Relaxed structures from a DFT study of AlCl2 adsorbed on Ir(111) precovered with 4.8 AlCl per nm²

They can include metastable forms and reference structures, such as a clean host or a free molecule. Learned potentials proposed many of the starting structures, and made any amorphous part.

A slab (Al6Cl7Ir96), relaxed in rev-vdW-DF2 with the first 64 atoms held:
109
Lattice="10.9144 0 0 -5.4572 9.4522 0 0 0 27.5" pbc="T T F"
Ir 1.364 0.788 6
Ir 4.093 0.788 6
Ir 6.822 0.788 6
Ir 9.55 0.788 6
Ir 0 3.151 6
Ir 2.729 3.151 6
Ir 5.457 3.151 6
Ir 8.186 3.151 6
Ir -1.364 5.514 6
Ir 1.364 5.514 6
Ir 4.093 5.514 6
Ir 6.822 5.514 6
Ir -2.729 7.877 6
Ir 0 7.877 6
Ir 2.729 7.877 6
Ir 5.457 7.877 6
Ir 0 0 8.228
Ir 2.729 0 8.228
Ir 5.457 0 8.228
Ir 8.186 0 8.228
Ir -1.364 2.363 8.228
Ir 1.364 2.363 8.228
Ir 4.093 2.363 8.228
Ir 6.822 2.363 8.228
Ir -2.729 4.726 8.228
Ir 0 4.726 8.228
Ir 2.729 4.726 8.228
Ir 5.457 4.726 8.228
Ir -4.093 7.089 8.228
Ir -1.364 7.089 8.228
Ir 1.364 7.089 8.228
Ir 4.093 7.089 8.228
Ir 0 1.575 10.456
Ir 2.729 1.575 10.456
Ir 5.457 1.575 10.456
Ir 8.186 1.575 10.456
Ir -1.364 3.938 10.456
Ir 1.364 3.938 10.456
Ir 4.093 3.938 10.456
Ir 6.822 3.938 10.456
Ir -2.729 6.301 10.456
Ir 0 6.301 10.456
Ir 2.729 6.301 10.456
Ir 5.457 6.301 10.456
Ir -4.093 8.665 10.456
Ir -1.364 8.665 10.456
Ir 1.364 8.665 10.456
Ir 4.093 8.665 10.456
Ir 1.364 0.788 12.684
Ir 4.093 0.788 12.684
Ir 6.822 0.788 12.684
Ir 9.55 0.788 12.684
Ir 0 3.151 12.684
Ir 2.729 3.151 12.684
Ir 5.457 3.151 12.684
Ir 8.186 3.151 12.684
Ir -1.364 5.514 12.684
Ir 1.364 5.514 12.684
Ir 4.093 5.514 12.684
Ir 6.822 5.514 12.684
Ir -2.729 7.877 12.684
Ir 0 7.877 12.684
Ir 2.729 7.877 12.684
Ir 5.457 7.877 12.684
Ir 8.195 0.009 14.917
Ir 1.37 2.349 14.918
Ir 4.094 2.351 14.91
Ir 6.832 2.363 14.928
Ir 9.543 2.369 14.918
Ir -2.717 4.715 14.896
Ir 0.01 4.712 14.885
Ir 2.74 4.714 14.9
Ir 5.457 4.716 14.894
Ir -4.076 7.101 14.869
Ir -1.361 7.08 14.915
Ir 1.364 7.113 14.874
Ir 4.105 7.088 14.925
Ir -5.445 9.448 14.909
Ir -2.717 9.443 14.936
Ir -0.001 9.445 14.915
Ir 0.003 1.567 17.136
Ir 5.44 1.567 17.13
Ir 1.395 3.948 17.077
Ir 4.084 3.943 17.081
Ir -1.343 3.992 17.107
Ir 6.815 3.98 17.118
Ir -2.772 6.279 17.11
Ir 0.092 6.255 17.087
Ir 2.716 6.292 17.133
Ir 5.506 6.29 17.114
Ir -4.115 8.634 17.125
Ir 1.401 8.643 17.073
Ir 4.088 8.656 17.098
Ir 8.194 1.546 17.24
Ir -1.323 8.629 17.212
Ir 2.735 1.593 17.259
Al -1.3 6.862 19.012
Al 4.135 0.678 19.15
Al 1.223 0.808 19.136
Al 6.712 2.374 19.098
Al -1.309 2.553 19.091
Al 4.14 6.333 19.2
Cl 4.233 8.16 20.388
Cl 4.181 4.612 20.511
Cl 8.052 3.372 20.662
Cl 5.619 1.2 20.794
Cl 0.143 2.09 20.773
Cl -2.892 9.422 20.779
Cl -0.936 6.543 21.065

A slab (Al6Cl7Ir96), relaxed in rev-vdW-DF2 with the first 64 atoms held:
109
Lattice="10.9144 0 0 -5.4572 9.4522 0 0 0 27.5" pbc="T T F"
Ir 1.364 0.788 6
Ir 4.093 0.788 6
Ir 6.822 0.788 6
Ir 9.55 0.788 6
Ir 0 3.151 6
Ir 2.729 3.151 6
Ir 5.457 3.151 6
Ir 8.186 3.151 6
Ir -1.364 5.514 6
Ir 1.364 5.514 6
Ir 4.093 5.514 6
Ir 6.822 5.514 6
Ir -2.729 7.877 6
Ir 0 7.877 6
Ir 2.729 7.877 6
Ir 5.457 7.877 6
Ir 0 0 8.228
Ir 2.729 0 8.228
Ir 5.457 0 8.228
Ir 8.186 0 8.228
Ir -1.364 2.363 8.228
Ir 1.364 2.363 8.228
Ir 4.093 2.363 8.228
Ir 6.822 2.363 8.228
Ir -2.729 4.726 8.228
Ir 0 4.726 8.228
Ir 2.729 4.726 8.228
Ir 5.457 4.726 8.228
Ir -4.093 7.089 8.228
Ir -1.364 7.089 8.228
Ir 1.364 7.089 8.228
Ir 4.093 7.089 8.228
Ir 0 1.575 10.456
Ir 2.729 1.575 10.456
Ir 5.457 1.575 10.456
Ir 8.186 1.575 10.456
Ir -1.364 3.938 10.456
Ir 1.364 3.938 10.456
Ir 4.093 3.938 10.456
Ir 6.822 3.938 10.456
Ir -2.729 6.301 10.456
Ir 0 6.301 10.456
Ir 2.729 6.301 10.456
Ir 5.457 6.301 10.456
Ir -4.093 8.665 10.456
Ir -1.364 8.665 10.456
Ir 1.364 8.665 10.456
Ir 4.093 8.665 10.456
Ir 1.364 0.788 12.684
Ir 4.093 0.788 12.684
Ir 6.822 0.788 12.684
Ir 9.55 0.788 12.684
Ir 0 3.151 12.684
Ir 2.729 3.151 12.684
Ir 5.457 3.151 12.684
Ir 8.186 3.151 12.684
Ir -1.364 5.514 12.684
Ir 1.364 5.514 12.684
Ir 4.093 5.514 12.684
Ir 6.822 5.514 12.684
Ir -2.729 7.877 12.684
Ir 0 7.877 12.684
Ir 2.729 7.877 12.684
Ir 5.457 7.877 12.684
Ir 8.177 0.009 14.913
Ir 1.374 2.353 14.883
Ir 4.108 2.359 14.909
Ir 6.823 2.362 14.937
Ir 9.548 2.351 14.898
Ir -2.713 4.728 14.891
Ir 0.009 4.738 14.924
Ir 2.742 4.726 14.906
Ir 5.463 4.734 14.904
Ir -1.352 7.081 14.911
Ir 1.368 7.078 14.904
Ir 4.106 7.089 14.909
Ir 6.819 7.088 14.909
Ir -2.714 9.444 14.884
Ir 0.014 9.436 14.934
Ir 5.46 9.431 14.9
Ir 0.025 1.576 17.062
Ir 2.715 1.577 17.067
Ir 8.236 1.573 17.147
Ir -1.356 3.907 17.098
Ir 1.403 3.886 17.125
Ir 4.108 3.919 17.089
Ir 6.834 3.959 17.108
Ir -2.707 6.286 17.118
Ir 2.733 6.28 17.119
Ir 1.408 8.639 17.111
Ir -4.078 8.719 17.112
Ir -1.403 8.657 17.1
Ir 4.096 8.708 17.109
Ir 5.43 1.577 17.229
Ir 5.468 6.276 17.227
Ir 0.012 6.308 17.282
Al -0.026 9.278 19.027
Al -1.443 5.375 19.112
Al 1.46 5.388 19.118
Al -4 7.171 19.078
Al 4.014 7.186 19.081
Al 6.271 2.814 19.208
Cl 8.173 1.732 19.788
Cl 0.008 4.455 20.683
Cl 5.472 8.107 20.655
Cl -2.764 6.221 20.789
Cl 2.717 6.33 20.793
Cl 5.336 3.609 20.945
Cl -0.133 8.965 21.111

A slab (Al6Cl7Ir96), relaxed in rev-vdW-DF2 with the first 64 atoms held:
109
Lattice="10.9144 0 0 -5.4572 9.4522 0 0 0 27.5" pbc="T T F"
Ir 1.364 0.788 6
Ir 4.093 0.788 6
Ir 6.822 0.788 6
Ir 9.55 0.788 6
Ir 0 3.151 6
Ir 2.729 3.151 6
Ir 5.457 3.151 6
Ir 8.186 3.151 6
Ir -1.364 5.514 6
Ir 1.364 5.514 6
Ir 4.093 5.514 6
Ir 6.822 5.514 6
Ir -2.729 7.877 6
Ir 0 7.877 6
Ir 2.729 7.877 6
Ir 5.457 7.877 6
Ir 0 0 8.228
Ir 2.729 0 8.228
Ir 5.457 0 8.228
Ir 8.186 0 8.228
Ir -1.364 2.363 8.228
Ir 1.364 2.363 8.228
Ir 4.093 2.363 8.228
Ir 6.822 2.363 8.228
Ir -2.729 4.726 8.228
Ir 0 4.726 8.228
Ir 2.729 4.726 8.228
Ir 5.457 4.726 8.228
Ir -4.093 7.089 8.228
Ir -1.364 7.089 8.228
Ir 1.364 7.089 8.228
Ir 4.093 7.089 8.228
Ir 0 1.575 10.456
Ir 2.729 1.575 10.456
Ir 5.457 1.575 10.456
Ir 8.186 1.575 10.456
Ir -1.364 3.938 10.456
Ir 1.364 3.938 10.456
Ir 4.093 3.938 10.456
Ir 6.822 3.938 10.456
Ir -2.729 6.301 10.456
Ir 0 6.301 10.456
Ir 2.729 6.301 10.456
Ir 5.457 6.301 10.456
Ir -4.093 8.665 10.456
Ir -1.364 8.665 10.456
Ir 1.364 8.665 10.456
Ir 4.093 8.665 10.456
Ir 1.364 0.788 12.684
Ir 4.093 0.788 12.684
Ir 6.822 0.788 12.684
Ir 9.55 0.788 12.684
Ir 0 3.151 12.684
Ir 2.729 3.151 12.684
Ir 5.457 3.151 12.684
Ir 8.186 3.151 12.684
Ir -1.364 5.514 12.684
Ir 1.364 5.514 12.684
Ir 4.093 5.514 12.684
Ir 6.822 5.514 12.684
Ir -2.729 7.877 12.684
Ir 0 7.877 12.684
Ir 2.729 7.877 12.684
Ir 5.457 7.877 12.684
Ir 1.373 2.34 14.891
Ir 4.109 2.353 14.924
Ir 6.818 2.361 14.937
Ir 9.542 2.351 14.905
Ir -2.716 4.73 14.879
Ir 0.009 4.721 14.877
Ir 2.746 4.713 14.9
Ir 5.466 4.724 14.924
Ir -4.084 7.097 14.927
Ir -1.357 7.105 14.891
Ir 1.37 7.096 14.927
Ir 4.1 7.102 14.888
Ir -5.437 9.442 14.919
Ir -2.74 9.439 14.919
Ir 0.007 9.434 14.899
Ir 2.731 9.449 14.913
Ir -0.003 1.631 17.113
Ir 2.722 1.609 17.094
Ir 5.468 1.561 17.123
Ir 8.198 1.592 17.105
Ir -1.335 3.934 17.066
Ir 1.361 3.941 17.058
Ir 4.07 3.938 17.148
Ir 6.86 3.955 17.143
Ir -2.656 6.247 17.095
Ir -0.003 6.257 17.128
Ir 2.754 6.268 17.117
Ir 5.422 6.277 17.097
Ir -1.344 8.659 17.118
Ir 4.088 8.667 17.115
Ir 1.376 8.68 17.235
Ir -4.079 8.63 17.409
Al 6.854 6.608 19.04
Al -0.111 0.22 19.126
Al 2.868 0.24 19.125
Al -0.061 7.83 19.106
Al 2.814 7.796 19.105
Al 6.089 2.803 19.186
Cl 4.16 3.824 19.761
Cl 1.369 1.117 20.696
Cl 1.359 6.862 20.676
Cl 4.048 8.767 20.797
Cl -1.223 8.91 20.798
Cl 7.085 2.137 20.938
Cl 6.921 6.388 21.136

A slab (Al6Cl7Ir96), relaxed in rev-vdW-DF2 with the first 64 atoms held:
109
Lattice="10.9144 0 0 -5.4572 9.4522 0 0 0 27.5" pbc="T T F"
Ir 1.364 0.788 6
Ir 4.093 0.788 6
Ir 6.822 0.788 6
Ir 9.55 0.788 6
Ir 0 3.151 6
Ir 2.729 3.151 6
Ir 5.457 3.151 6
Ir 8.186 3.151 6
Ir -1.364 5.514 6
Ir 1.364 5.514 6
Ir 4.093 5.514 6
Ir 6.822 5.514 6
Ir -2.729 7.877 6
Ir 0 7.877 6
Ir 2.729 7.877 6
Ir 5.457 7.877 6
Ir 0 0 8.228
Ir 2.729 0 8.228
Ir 5.457 0 8.228
Ir 8.186 0 8.228
Ir -1.364 2.363 8.228
Ir 1.364 2.363 8.228
Ir 4.093 2.363 8.228
Ir 6.822 2.363 8.228
Ir -2.729 4.726 8.228
Ir 0 4.726 8.228
Ir 2.729 4.726 8.228
Ir 5.457 4.726 8.228
Ir -4.093 7.089 8.228
Ir -1.364 7.089 8.228
Ir 1.364 7.089 8.228
Ir 4.093 7.089 8.228
Ir 0 1.575 10.456
Ir 2.729 1.575 10.456
Ir 5.457 1.575 10.456
Ir 8.186 1.575 10.456
Ir -1.364 3.938 10.456
Ir 1.364 3.938 10.456
Ir 4.093 3.938 10.456
Ir 6.822 3.938 10.456
Ir -2.729 6.301 10.456
Ir 0 6.301 10.456
Ir 2.729 6.301 10.456
Ir 5.457 6.301 10.456
Ir -4.093 8.665 10.456
Ir -1.364 8.665 10.456
Ir 1.364 8.665 10.456
Ir 4.093 8.665 10.456
Ir 1.364 0.788 12.684
Ir 4.093 0.788 12.684
Ir 6.822 0.788 12.684
Ir 9.55 0.788 12.684
Ir 0 3.151 12.684
Ir 2.729 3.151 12.684
Ir 5.457 3.151 12.684
Ir 8.186 3.151 12.684
Ir -1.364 5.514 12.684
Ir 1.364 5.514 12.684
Ir 4.093 5.514 12.684
Ir 6.822 5.514 12.684
Ir -2.729 7.877 12.684
Ir 0 7.877 12.684
Ir 2.729 7.877 12.684
Ir 5.457 7.877 12.684
Ir 8.186 0 14.914
Ir -1.361 2.361 14.898
Ir 1.371 2.355 14.908
Ir 4.097 2.384 14.88
Ir 6.831 2.374 14.935
Ir -2.71 4.724 14.898
Ir 0.011 4.718 14.933
Ir 2.735 4.716 14.918
Ir 5.464 4.736 14.91
Ir -1.36 7.075 14.912
Ir 1.368 7.071 14.903
Ir 4.106 7.087 14.918
Ir 6.815 7.091 14.916
Ir -5.444 9.439 14.899
Ir -2.72 9.435 14.884
Ir 0.014 9.436 14.891
Ir 2.806 1.529 17.086
Ir 5.436 1.543 17.121
Ir -0.025 1.553 17.1
Ir -1.377 3.917 17.115
Ir 4.124 3.92 17.081
Ir 6.831 3.958 17.126
Ir -2.716 6.299 17.122
Ir 2.717 6.29 17.121
Ir -4.068 8.71 17.115
Ir -1.329 8.68 17.072
Ir 1.349 8.67 17.07
Ir 4.089 8.7 17.104
Ir 8.218 1.558 17.153
Ir 1.409 3.906 17.219
Ir 5.46 6.277 17.228
Ir 0.006 6.33 17.264
Al 1.422 2.135 19.02
Al 1.401 5.447 19.142
Al -1.493 5.46 19.111
Al -4.051 7.206 19.083
Al 3.987 7.159 19.079
Al 6.257 2.658 19.167
Cl 8.126 1.57 19.767
Cl 5.374 8.113 20.654
Cl -0.121 4.652 20.77
Cl 2.683 6.322 20.813
Cl -2.801 6.378 20.801
Cl 5.303 3.428 20.902
Cl 1.737 1.761 21.071

A slab (Al6Cl7Ir96), relaxed in rev-vdW-DF2 with the first 64 atoms held:
109
Lattice="10.9144 0 0 -5.4572 9.4522 0 0 0 27.5" pbc="T T F"
Ir 1.364 0.788 6
Ir 4.093 0.788 6
Ir 6.822 0.788 6
Ir 9.55 0.788 6
Ir 0 3.151 6
Ir 2.729 3.151 6
Ir 5.457 3.151 6
Ir 8.186 3.151 6
Ir -1.364 5.514 6
Ir 1.364 5.514 6
Ir 4.093 5.514 6
Ir 6.822 5.514 6
Ir -2.729 7.877 6
Ir 0 7.877 6
Ir 2.729 7.877 6
Ir 5.457 7.877 6
Ir 0 0 8.228
Ir 2.729 0 8.228
Ir 5.457 0 8.228
Ir 8.186 0 8.228
Ir -1.364 2.363 8.228
Ir 1.364 2.363 8.228
Ir 4.093 2.363 8.228
Ir 6.822 2.363 8.228
Ir -2.729 4.726 8.228
Ir 0 4.726 8.228
Ir 2.729 4.726 8.228
Ir 5.457 4.726 8.228
Ir -4.093 7.089 8.228
Ir -1.364 7.089 8.228
Ir 1.364 7.089 8.228
Ir 4.093 7.089 8.228
Ir 0 1.575 10.456
Ir 2.729 1.575 10.456
Ir 5.457 1.575 10.456
Ir 8.186 1.575 10.456
Ir -1.364 3.938 10.456
Ir 1.364 3.938 10.456
Ir 4.093 3.938 10.456
Ir 6.822 3.938 10.456
Ir -2.729 6.301 10.456
Ir 0 6.301 10.456
Ir 2.729 6.301 10.456
Ir 5.457 6.301 10.456
Ir -4.093 8.665 10.456
Ir -1.364 8.665 10.456
Ir 1.364 8.665 10.456
Ir 4.093 8.665 10.456
Ir 1.364 0.788 12.684
Ir 4.093 0.788 12.684
Ir 6.822 0.788 12.684
Ir 9.55 0.788 12.684
Ir 0 3.151 12.684
Ir 2.729 3.151 12.684
Ir 5.457 3.151 12.684
Ir 8.186 3.151 12.684
Ir -1.364 5.514 12.684
Ir 1.364 5.514 12.684
Ir 4.093 5.514 12.684
Ir 6.822 5.514 12.684
Ir -2.729 7.877 12.684
Ir 0 7.877 12.684
Ir 2.729 7.877 12.684
Ir 5.457 7.877 12.684
Ir 2.735 0.005 14.928
Ir 8.194 0.002 14.917
Ir 1.367 2.349 14.91
Ir -1.365 2.369 14.918
Ir 4.092 2.359 14.911
Ir 6.835 2.363 14.917
Ir -2.717 4.708 14.893
Ir 0.026 4.715 14.911
Ir 2.731 4.723 14.93
Ir 5.449 4.715 14.898
Ir -4.078 7.088 14.87
Ir -1.371 7.082 14.863
Ir 1.372 7.087 14.911
Ir 4.097 7.086 14.916
Ir -5.449 9.449 14.905
Ir 0.007 9.45 14.903
Ir 0.015 1.558 17.134
Ir 5.448 1.571 17.128
Ir 1.387 3.924 17.132
Ir 4.101 3.933 17.088
Ir -1.358 3.994 17.123
Ir 6.827 3.988 17.114
Ir -2.719 6.305 17.055
Ir -0.026 6.324 17.096
Ir 5.514 6.298 17.098
Ir -4.097 8.62 17.116
Ir -1.332 8.612 17.112
Ir 1.388 8.66 17.088
Ir 4.088 8.656 17.089
Ir 8.198 1.545 17.24
Ir 2.74 1.584 17.256
Ir 2.752 6.305 17.262
Al 4.184 0.595 19.113
Al 1.256 0.711 19.131
Al 6.718 2.415 19.102
Al -1.277 2.498 19.095
Al 1.222 5.539 19.064
Al 4.308 6.343 19.245
Cl 4.485 4.532 20.461
Cl 4.436 8.074 20.542
Cl 8.127 3.346 20.672
Cl -2.783 9.219 20.687
Cl 5.673 1.145 20.761
Cl 0.17 1.914 20.784
Cl 0.852 5.609 21.134
